Simulation summary

| Compound | Case | Method | Vibrational frequency of N in the fixed host (lowest of three modes) [cm⁻¹] | Vibrational frequency of N in the fixed host (middle of three modes) [cm⁻¹] | Vibrational frequency of N in the fixed host (highest of three modes) [cm⁻¹] |
|---|---|---|---|---|---|
| subsurface N interstitial in Ru(101̄1) | adsorbate density 10.6 N nm⁻² (7/cell), lowest-energy subsurface position of the weakest-bound atom for depths down to 2.15 Å, remaining adsorbates on the surface | rev-vdW-DF2 | 630 | 632 | 772 |